scalar-relativistic ωB97M-V predicts that the isolated neutral P–Xe diatomic system (lowest electronic state found, relative to the separated-atom limit) (remark: not checked against measurements) has an interaction energy (0.25 Å apart) of 8496.6 eV, an interaction energy (0.3 Å apart) of 5672.3 eV, an interaction energy (0.35 Å apart) of 3877.5 eV, an interaction energy (0.4 Å apart) of 2721.1 eV, an interaction energy (0.45 Å apart) of 1977.9 eV and an interaction energy (0.5 Å apart) of 1484.1 eV.
scalar-relativistic LDA gives the isolated neutral H–Sc diatomic system (lowest electronic state found, relative to the separated-atom limit) (remark: not checked against measurements) an interaction energy (0.05 Å apart) of 4309.2 eV, an interaction energy (0.07 Å apart) of 2754.2 eV, an interaction energy (0.1 Å apart) of 1646.1 eV, an interaction energy (0.125 Å apart) of 1166.9 eV, an interaction energy (0.15 Å apart) of 871.6 eV and an interaction energy (0.2 Å apart) of 539.8 eV.
scalar-relativistic r²SCAN predicts that the isolated neutral Na–Hf diatomic system (lowest electronic state found, relative to the separated-atom limit) (remark: not checked against measurements; lacks spin-orbit coupling, which matters here) has an interaction energy (0.9 Å apart) of 138.6 eV, an interaction energy (1 Å apart) of 91.65 eV, an interaction energy (1.1 Å apart) of 61.57 eV, an interaction energy (1.2 Å apart) of 41.53 eV, an interaction energy (1.3 Å apart) of 28.05 eV and an interaction energy (1.4 Å apart) of 18.99 eV.
scalar-relativistic Hartree-Fock predicts that the isolated neutral Nb–I diatomic system (lowest electronic state found, relative to the separated-atom limit) (remark: not checked against measurements) has an interaction energy (2.4 Å apart) of -1.456 eV.
scalar-relativistic Hartree-Fock gives the isolated neutral Mo–Ir diatomic system (lowest electronic state found, relative to the separated-atom limit) (remark: not checked against measurements) an interaction energy (0.8 Å apart) of 668.8 eV, an interaction energy (0.9 Å apart) of 396.8 eV and an interaction energy (1 Å apart) of 238.9 eV.
scalar-relativistic Hartree-Fock predicts that an isolated pair of neutral Na and As atoms (lowest electronic state found, relative to the separate atoms) (remark: not checked against measurements) has an interaction energy (1.8 Å apart) of 4.380 eV, an interaction energy (2 Å apart) of 2.209 eV, an interaction energy (2.2 Å apart) of 0.849 eV and an interaction energy (2.4 Å apart) of 0.115 eV.
scalar-relativistic LDA gives an isolated pair of neutral Cr and Re atoms (lowest electronic state found, relative to the separate atoms) (remark: not checked against measurements) an interaction energy (0.7 Å apart) of 668.1 eV, an interaction energy (0.8 Å apart) of 371.0 eV and an interaction energy (0.9 Å apart) of 210.1 eV.
scalar-relativistic PBE0 gives the isolated neutral Ar–Cs diatomic system (lowest electronic state found, relative to the separated-atom limit) (remark: not checked against measurements) an interaction energy (2 Å apart) of 7.898 eV, an interaction energy (2.2 Å apart) of 4.213 eV, an interaction energy (2.4 Å apart) of 2.209 eV, an interaction energy (2.6 Å apart) of 1.144 eV, an interaction energy (2.8 Å apart) of 0.591 eV and an interaction energy (3 Å apart) of 0.309 eV.
scalar-relativistic r²SCAN gives the isolated neutral He–Se diatomic system (lowest electronic state found, relative to the separated-atom limit) (remark: not checked against measurements) an interaction energy (0.3 Å apart) of 568.9 eV, an interaction energy (0.35 Å apart) of 397.5 eV, an interaction energy (0.4 Å apart) of 289.9 eV, an interaction energy (0.45 Å apart) of 217.2 eV, an interaction energy (0.5 Å apart) of 164.8 eV and an interaction energy (0.6 Å apart) of 95.87 eV.
scalar-relativistic CCSD(T) predicts that the isolated neutral N–Mg diatomic system (lowest electronic state found, relative to the separated-atom limit) (remark: not checked against measurements) has an interaction energy (1.4 Å apart) of 4.193 eV, an interaction energy (1.5 Å apart) of 2.202 eV, an interaction energy (1.6 Å apart) of 1.006 eV, an interaction energy (1.8 Å apart) of -0.029 eV and an interaction energy (2 Å apart) of -0.441 eV.
scalar-relativistic ωB97M-V gives the isolated neutral Rb–Tl diatomic system (lowest electronic state found, relative to the separated-atom limit) (remark: not checked against measurements; lacks spin-orbit coupling, which matters here) an interaction energy (1.8 Å apart) of 13.80 eV, an interaction energy (2 Å apart) of 7.092 eV, an interaction energy (2.2 Å apart) of 3.574 eV, an interaction energy (2.4 Å apart) of 1.696 eV, an interaction energy (2.6 Å apart) of 0.710 eV and an interaction energy (2.8 Å apart) of 0.228 eV.
scalar-relativistic Hartree-Fock predicts that the isolated neutral Ar–Ti diatomic system (lowest electronic state found, relative to the separated-atom limit) (remark: not checked against measurements) has an interaction energy (0.5 Å apart) of 869.0 eV, an interaction energy (0.6 Å apart) of 525.3 eV, an interaction energy (0.7 Å apart) of 329.9 eV, an interaction energy (0.8 Å apart) of 204.2 eV, an interaction energy (0.9 Å apart) of 130.3 eV and an interaction energy (1 Å apart) of 88.12 eV.